tantalum phosphide [P6̄m2, no. 187] | r2SCAN meta-GGA | mass per unit volume: 11.15 g/cc | decomposition energy (negative if stable): 5 meV atom⁻¹ | cohesive energy per atom: 6.69 eV atom⁻¹ | electronic DOS g(EF): 0.14 per eV per atom; vs expt.: TaP (I41md): density 11.1 g/cm³
GeClF [Pnma, no. 62] | r2SCAN+D4 | mass per unit volume: 3.37 g/cc | decomposition energy (negative if stable): 11 meV atom⁻¹
marcasite lithium superoxide [Pnnm, no. 58] | r2SCAN meta-GGA | mass per unit volume: 2.41 g/cc | decomposition energy (negative if stable): 40 meV atom⁻¹ | cohesive energy per atom: 3.41 eV atom⁻¹
copper(I) iodide [C2/m, no. 12] | r2SCAN+rVV10 | mass per unit volume: 5.74 g/cc | decomposition energy (negative if stable): 11 meV atom⁻¹ | cohesive energy per atom: 2.98 eV atom⁻¹; vs expt.: CuI (F-43m): density 5.63 g/cm³ (298 K), cohesive energy 125 kcal/mol (thermochemical cycle)
PdNaCsP₂ [Cmcm, no. 63] | r2SCAN+rVV10 | mass per unit volume: 4.34 g/cc | decomposition energy (negative if stable): 7 meV atom⁻¹ | cohesive energy per atom: 3.31 eV atom⁻¹
tetragonal AlPt₃ [P4/mbm, no. 127] | r2SCAN meta-GGA | mass per unit volume: 17.25 g/cc | decomposition energy (negative if stable): -37 meV atom⁻¹ | cohesive energy per atom: 5.88 eV atom⁻¹ | electronic DOS g(EF): 0.51 per eV per atom; vs expt.: AlPt3 (phase not stated): density 17.453 g/cm³ (X-ray)
AlGa₂ZnLaP₄O [P6₃mc, no. 186] | DFT (PBEsol) | mass per unit volume: 4.35 g/cc | decomposition energy (negative if stable): 43 meV atom⁻¹
GeH [P-3m1] | r2SCAN+rVV10 | mass per unit volume: 3.57 g/cc | decomposition energy (negative if stable): 111 meV atom⁻¹ | cohesive energy per atom: 3.09 eV atom⁻¹
NbZr₂Te₇ [I4/mmm, no. 139] | r2SCAN+rVV10 | mass per unit volume: 7.55 g/cc | decomposition energy (negative if stable): 21 meV atom⁻¹ | cohesive energy per atom: 4.42 eV atom⁻¹ | electronic DOS g(EF): 0.02 per eV per atom
LiMgZnPS [P3m1] | DFT (PBEsol) | mass per unit volume: 3.23 g/cc | decomposition energy (negative if stable): 61 meV atom⁻¹
MgAg₆Ge₂O₆ [P3̄1m, no. 162] | r2SCAN meta-GGA | mass per unit volume: 7.76 g/cc | cohesive energy per atom: 4.11 eV atom⁻¹ | electronic DOS g(EF): 0.061 per eV per atom
Sc4Tc3Ni [Im-3m] | r2SCAN meta-GGA | mass per unit volume: 6.68 g/cc | decomposition energy (negative if stable): 167 meV atom⁻¹ | cohesive energy per atom: 5.09 eV atom⁻¹ | electronic DOS g(EF): 1.23 per eV per atom
K2PdPoSe [Imm2] | vdW-DF-cx | mass per unit volume: 5.17 g/cc | decomposition energy (negative if stable): 35 meV atom⁻¹
CuSc₂Li [F4̄3m, no. 216] | r2SCAN meta-GGA | mass per unit volume: 3.83 g/cc | decomposition energy (negative if stable): 324 meV atom⁻¹ | cohesive energy per atom: 3.21 eV atom⁻¹ | electronic DOS g(EF): 0.15 per eV per atom
Th₆AsS₄ [C2/m, no. 12] | r2SCAN meta-GGA | mass per unit volume: 9.33 g/cc | decomposition energy (negative if stable): 73 meV atom⁻¹ | cohesive energy per atom: 6.28 eV atom⁻¹ | electronic DOS g(EF): 0.52 per eV per atom
KAuAl2Te3Se [I41/acd] | r2SCAN meta-GGA | mass per unit volume: 4.73 g/cc | cohesive energy per atom: 3.29 eV atom⁻¹